r²SCAN gives magnesite (MgCO3) [R-3c] a rms displacement at 298 K (Mg, c) of 0.077 Å, a rms displacement at 298 K (Mg, perpendicular to c) of 0.072 Å, a rms displacement at 298 K (C, c) of 0.072 Å, a rms displacement at 298 K (C, perpendicular to c) of 0.065 Å, a rms displacement at 298 K (O, c) of 0.090 Å and a rms displacement at 298 K (O, perpendicular to c) of 0.072 Å. r²SCAN predicts that Ag6ZnF8 [R-3] has a rms displacement at 298 K (Ag, c) of 0.136 Å, a rms displacement at 298 K (Ag, perpendicular to c) of 0.145 Å, a rms displacement at 298 K (Zn, c) of 0.103 Å, a rms displacement at 298 K (Zn, perpendicular to c) of 0.108 Å, a rms displacement at 298 K (F, c) of 0.153 Å and a rms displacement at 298 K (F, perpendicular to c) of 0.142 Å.